Simulation summary

r²SCAN run on amorphous In-Ga-Zn oxide (In:Ga:Zn = 2:3:1), O atom (bonded to 3 In and 1 Zn; 3.53 Å from the defect) at interstitial H (charge -1; as a hydroxyl; nearest metals Zn at 2.3 Å, Zn at 2.4 Å, Ga at 2.5 Å, Ga at 2.6 Å and Zn at 2.7 Å) (remark: such values missed their lab check; a learned potential made the glass; metals trap two of the electrons, and in HSE06 such forms are almost never as stable as charge +1) finished: quadrupole coupling C_Q of ¹⁷O = -2.12 MHz, field-gradient asymmetry η = 0.70
r²SCAN run on amorphous indium gallium oxide with an atomic In:Ga ratio of 1:2, O atom (bonded to 3 In; 3.49 Å from the defect) at interstitial H (charge -1; as H on metal; nearest metals In at 1.8 Å, In at 1.9 Å, Ga at 2.6 Å, Ga at 3.0 Å and Ga at 3.1 Å) (remark: such values missed their lab check; a learned potential made the glass; usually not the lowest form at this charge; includes a lasting rearrangement of the glass) finished: quadrupole coupling C_Q of ¹⁷O = 2.84 MHz, field-gradient asymmetry η = 0.69
HSE06 on r²SCAN geometries run on amorphous indium gallium oxide with an atomic In:Ga ratio of 1:5, O atom (bonded to 1 In and 2 Ga; 2.92 Å from the defect) at interstitial H (charge -1; as H on metal; nearest metals In at 1.8 Å, Ga at 2.5 Å, Ga at 2.7 Å, Ga at 2.9 Å and Ga at 3.0 Å) (remark: such values missed their lab check; a learned potential made the glass; usually not the lowest form at this charge) finished: quadrupole coupling C_Q of ¹⁷O = 6.81 MHz
LAK on r²SCAN geometries run on amorphous InGaZnO_x (In/Ga/Zn molar ratio 2/1/3), O atom (bonded to 1 In, 1 Ga and 2 Zn; 2.90 Å from the defect) at interstitial H (charge -1; as H on metal; nearest metals Zn at 1.6 Å, Zn at 1.7 Å, Ga at 2.5 Å, Zn at 2.5 Å and Ga at 3.0 Å) (remark: such values missed their lab check; a learned potential made the glass; usually not the lowest form at this charge) finished: quadrupole coupling C_Q of ¹⁷O = -2.66 MHz
HSE06 on r²SCAN geometries run on amorphous InGaZnO_x (In/Ga/Zn molar ratio 5/1/3), O atom (bonded to 2 In and 2 Zn; 2.99 Å from the defect) at an O vacancy (charge +2; the missing O was bonded to 3 In and 1 Zn; nearest metals Zn at 2.2 Å, In at 2.4 Å, In at 2.5 Å, In at 2.6 Å and In at 3.0 Å) (remark: such values missed their lab check; a learned potential made the glass) finished: quadrupole coupling C_Q of ¹⁷O = -1.81 MHz
HSE06 on r²SCAN geometries run on amorphous indium gallium oxide with an atomic In:Ga ratio of 2:1, O atom (bonded to 3 In and 1 Ga; 2.78 Å from the defect) at interstitial H (charge -1; as H on metal; nearest metals In at 2.0 Å, In at 2.0 Å, Ga at 3.0 Å, Ga at 3.2 Å and In at 3.5 Å) (remark: such values missed their lab check; a learned potential made the glass; usually not the lowest form at this charge; includes a lasting rearrangement of the glass) finished: quadrupole coupling C_Q of ¹⁷O = 2.62 MHz
LAK on r²SCAN geometries run on amorphous indium gallium oxide with an atomic In:Ga ratio of 3:1, O atom (bonded to 2 In and 2 Ga; 3.74 Å from the defect) at interstitial H (charge -1; as a hydroxyl; nearest metals In at 2.4 Å, Ga at 2.6 Å, In at 2.6 Å, In at 2.7 Å and In at 2.8 Å) (remark: such values missed their lab check; a learned potential made the glass; it may ionize in a larger cell; metals trap two of the electrons, and in HSE06 such forms are almost never as stable as charge +1) finished: quadrupole coupling C_Q of ¹⁷O = -3.96 MHz
LAK on r²SCAN geometries run on amorphous gallium zinc oxide with an atomic Ga:Zn ratio of 1:2, O atom (bonded to 1 Ga and 3 Zn; 2.82 Å from the defect) (the higher in coupling of 2 such) at an O vacancy (charge 0; the missing O was bonded to 4 Zn; nearest metals Zn at 1.5 Å, Zn at 1.6 Å, Zn at 1.9 Å, Zn at 2.2 Å and Zn at 3.1 Å) (remark: such values missed their lab check; a learned potential made the glass) finished: quadrupole coupling C_Q of ¹⁷O = 2.22 MHz